Calculated properties

With HSE06-D3//r²SCAN+rVV10, we obtain for WF$_6$ bound to hydroxylated bixbyite-phase Y$_2$O$_3$(111), areal density of bridging OH 3.1/nm² (molecularly adsorbed at 0.52 per nm²) (remark: not checked against measurements; a bond of the surface opens) a binding energy to the surface (negative if bound) of -3.55 eV.
With rev-vdW-DF2//r²SCAN+rVV10, we obtain for AlMe2Cl adsorbed on amorphous HfO2 with 6.7 F per nm² (molecularly adsorbed at 0.84 per nm²) (remark: not checked against measurements; one small patch, and a learned potential made the glass; counts from the monomer, though the vapour can be largely dimers; the surface is metastable, as it has a lower form) a binding energy to the surface (negative if bound) of -1.68 eV.
With rev-vdW-DF2, we obtain for MoO$_2$Cl$_2$(ads) on clean Ir(111) (molecularly adsorbed at 0.98 per nm²) (remark: the same calculation in r2SCAN+rVV10 missed its lab check; partly dissociated, with a bond stretched by over 18%; at best metastable, as a reacted form is lower in r2SCAN+rVV10) a binding energy to the surface (negative if bound) of -1.89 eV.
Calculations on methanol on the bare AlN(10$\bar{1}$0) surface (molecularly adsorbed at 1.08 per nm²) with rev-vdW-DF2//r²SCAN+rVV10 (remark: not checked against measurements; at best metastable, as a reacted form is lower in r2SCAN+rVV10) yield a binding energy to the surface (negative if bound) of -1.48 eV.
With r²SCAN+rVV10//rev-vdW-DF2, we obtain for MoOCl$_4$ on Si-precovered Mo(110) (10.7 Si/nm²) (periodic surface cell of 1.12 square nanometres) (remark: the same calculation in rev-vdW-DF2 missed its lab check on clean surfaces; the surface itself rearranges; an adsorbed state may be short-lived; it may split as it lands; a ligand has nearly left the adsorbed molecule) a ΔE$_{ads}$ (negative for stable adsorption) of -3.26 eV and an adsorption energy difference from the bare surface (positive if weaker) of 3.54 eV.
With rev-vdW-DF2, we obtain for SiH$_2$F$_2$ on Ni-terminated δ-Ni$_2$Si(100), indexed with b < a < c (remark: this method missed its lab check) a ΔE$_{ads}$ (negative for stable adsorption) of -1.77 eV and a ΔE$_{form}$ with HF, SiH$_4$ and H$_2$ gases as the energy reference of -4.24 eV.
Calculations on SF$_6$ on hydroxylated anatase TiO$_2$(001) with 4.7 terminal OH per nm² (molecularly adsorbed at 0.78 per nm²) with rev-vdW-DF2//r²SCAN+rVV10 (remark: not checked against measurements; the real surface's reconstruction is left out) yield a binding energy to the surface (negative if bound) of -0.21 eV.
Calculations on CH3CH2OH adsorbed on Cu(111) with optB88-vdW//rev-vdW-DF2 (remark: the same calculation in rev-vdW-DF2 missed its lab check) yield a ΔE$_{ads}$ (negative for stable adsorption) of -0.55 eV and a ΔE$_{form}$ with CH$_4$, H$_2$O and H$_2$ gases as the energy reference of 1.09 eV.
Calculations on H* on clean Ge(100) (asymmetric-dimer p(2×2) phase) (adsorbate density 0.78 nm^-2) with RPBE-D3//r²SCAN+rVV10 (remark: the same calculation in r2SCAN+rVV10 missed its lab check) yield a binding energy to the surface (negative if bound) of -2.42 eV and an E$_{ads}$ (vs. ½ H$_2$) of -0.13 eV.
Calculations on cyclo[CH2CH2CH2CH2CH2] adsorbed on N-terminated ε-TaN(10-11) with optB88-vdW//rev-vdW-DF2 (remark: the same calculation in rev-vdW-DF2 missed its lab check) yield a ΔE$_{ads}$ (negative for stable adsorption) of -0.86 eV and a formation energy relative to CH$_4$(g) and H$_2$(g) of 2.62 eV.
Calculations on SiMe3(OMe) adsorbed on 4H-SiC(0001), with one OH on each top Si atom (molecularly adsorbed at 1.02 per nm²) with RPBE-D3//r²SCAN+rVV10 (remark: not checked against measurements; an idealized termination) yield a binding energy to the surface (negative if bound) of -0.47 eV.
Calculations on adsorbed CH$_2$NH on Al/Rh-terminated RhAl(110) with r²SCAN+rVV10//rev-vdW-DF2 (remark: the same calculation in rev-vdW-DF2 missed its lab check) yield a ΔE$_{ads}$ (negative for stable adsorption) of -1.53 eV and a ΔE$_{form}$ with CH$_4$, NH$_3$ and H$_2$ gases as the energy reference of 1.16 eV.
Calculations on AlMe2Cl adsorbed on Pt(111), with a quarter layer of O in fcc hollows (2×2) (molecularly adsorbed at 0.94 per nm²) with r²SCAN+rVV10 (remark: not checked against measurements; counts from the monomer, though the vapour can be largely dimers; at best metastable, as a reacted form is lower in r2SCAN+rVV10) yield a binding energy to the surface (negative if bound) of -1.94 eV.
Calculations on tBuOH adsorbed on α-quartz SiO2(0001) with 9.7 geminal silanols per nm² (molecularly adsorbed at 0.70 per nm²) with RPBE-D3//r²SCAN+rVV10 (remark: the same calculation in r2SCAN+rVV10 missed its lab check) yield a binding energy to the surface (negative if bound) of -0.60 eV.
Calculations on adsorbed PtF$_6$ on the Si-terminated (011) facet of PtSi (axes chosen so that b < a < c) with optB88-vdW//rev-vdW-DF2 (remark: the same calculation in rev-vdW-DF2 missed its lab check; some starts fell apart, so it may be short-lived) yield a ΔE$_{ads}$ (negative for stable adsorption) of -6.62 eV and a formation energy referenced to solid Pt and gas-phase HF and H$_2$ of 1.64 eV.
Calculations on a substrate-free MoS$_2$ monolayer with sulfur vacancies on 1/16 of its top-face S sites and adsorbed C$_2$H$_6$ (molecularly adsorbed at 0.72 per nm²) with rev-vdW-DF2//r²SCAN+rVV10 (remark: not checked against measurements) yield a binding energy to the surface (negative if bound) of -0.24 eV.
Calculations on Hf(NEtMe)4 adsorbed on Ru(0001), with a full layer of H in fcc hollows (coverage 0.63 per nm², intact) with vdW-DF2 (remark: not checked against measurements; at best metastable, as a reacted form is lower in r2SCAN+rVV10) yield a binding energy to the surface (negative if bound) of -0.96 eV.
Calculations on HfI4 adsorbed on amorphous Al2O3 with 7.2 OH per nm² (coverage 0.90 per nm², intact) with r²SCAN+rVV10 (remark: not checked against measurements; one small patch, and a learned potential made the glass; the surface is metastable, as it has a lower form; a bond of the surface opens) yield a binding energy to the surface (negative if bound) of -2.28 eV.
Calculations on CoCp2 adsorbed on TiN(111), with a full layer of NH in the places of the next N (coverage 1.08 per nm², intact) with vdW-DF2 (remark: not checked against measurements; an idealized termination) yield a binding energy to the surface (negative if bound) of -0.50 eV.
With rev-vdW-DF2, we obtain for HN(CH$_3$)$_2$* on Co(0001) (remark: this method missed its lab check) a ΔE$_{ads}$ (negative for stable adsorption) of -1.10 eV and a ΔE$_{form}$ with CH$_4$, NH$_3$ and H$_2$ gases as the energy reference of 0.79 eV.
Calculations on N2H4 adsorbed on bare Si(100), with buckled dimers (p(2×2)) (coverage 0.85 per nm², intact) with rev-vdW-DF2//r²SCAN+rVV10 (remark: the same calculation in r2SCAN+rVV10 missed its lab check; at best metastable, as a reacted form is lower in r2SCAN+rVV10) yield a binding energy to the surface (negative if bound) of -1.70 eV.
With r²SCAN+rVV10, we obtain for HfCl4 adsorbed on bare InAs(110) (coverage 0.64 per nm², intact) (remark: this method missed its lab check) a binding energy to the surface (negative if bound) of -1.25 eV.
With r²SCAN+rVV10//rev-vdW-DF2, we obtain for CO/NiSi(010) (Ni/Si-terminated, axis convention b < a < c) (remark: the same calculation in rev-vdW-DF2 missed its lab check) a ΔE$_{ads}$ (negative for stable adsorption) of -1.35 eV and a ΔE$_{form}$ with CH$_4$, H$_2$O and H$_2$ gases as the energy reference of 1.72 eV.
With optB88-vdW//rev-vdW-DF2, we obtain for CH3NH2 adsorbed on Si-terminated ZrSi2(021) (axes c < a < b) (remark: the same calculation in rev-vdW-DF2 missed its lab check) a ΔE$_{ads}$ (negative for stable adsorption) of -1.10 eV and a ΔE$_{form}$ with CH$_4$, NH$_3$ and H$_2$ gases as the energy reference of -0.07 eV.
With rev-vdW-DF2//r²SCAN+rVV10, we obtain for OH adsorbed on Si0.5Ge0.5(100)-(2×1), with one H on each dimer atom (coverage 0.82 per nm², intact) (remark: not checked against measurements; one random arrangement of the alloy; a bond of the surface opens) a binding energy to the surface (negative if bound) of -2.88 eV.
Calculations on InMe3 adsorbed on bare GaN(10-10) (coverage 1.01 per nm², intact) with r²SCAN+rVV10 (remark: not checked against measurements; at best metastable, as a reacted form is lower in r2SCAN+rVV10) yield a binding energy to the surface (negative if bound) of -1.82 eV.
With RPBE-D3//r²SCAN+rVV10, we obtain for RuO$_4$ adsorbed at the bare (110) facet of InP (molecularly adsorbed at 0.68 per nm²) (remark: the same calculation in r2SCAN+rVV10 missed its lab check; partly dissociated, with a bond stretched by over 18%; at best metastable, as a reacted form is lower in r2SCAN+rVV10) a binding energy to the surface (negative if bound) of -1.67 eV.
Calculations on O$_3$ precursor or reactant on an unpassivated α-MoO$_3$(010) surface (molecularly adsorbed at 0.77 per nm²) with RPBE-D3//r²SCAN+rVV10 yield a binding energy to the surface (negative if bound) of -0.10 eV.
Calculations on HF adsorbed on freestanding monolayer h-BN (molecularly adsorbed at 0.74 per nm²) with RPBE-D3//r²SCAN+rVV10 (remark: not checked against measurements) yield a binding energy to the surface (negative if bound) of -0.21 eV.
With ωB97M-V//r²SCAN+rVV10, we obtain for HCl adsorbed on a β-Si$_3$N$_4$(0001) surface terminated with 6.0 OH nm⁻² and 6.0 NH nm⁻² (molecularly adsorbed at 0.67 per nm²) (remark: not checked against measurements; the surface is metastable, as it has a lower form) a binding energy to the surface (negative if bound) of -0.28 eV.
With ωB97M-V//r²SCAN+rVV10, we obtain for B$_2$H$_6$ over fluorinated β-Ga$_2$O$_3$(010) bearing F at 2.9 nm⁻² in terminal and 8.7 nm⁻² in bridging sites (molecularly adsorbed at 0.73 per nm²) (remark: not checked against measurements; the surface is metastable, as it has a lower form) a binding energy to the surface (negative if bound) of -0.61 eV.
With HSE06-D3//r²SCAN+rVV10, we obtain for HfI4 adsorbed on hydroxylated monoclinic ZrO2(-111), with 4.5 bridging OH per nm² (coverage 0.75 per nm², intact) (remark: not checked against measurements; a bond of the surface opens) a binding energy to the surface (negative if bound) of -4.14 eV.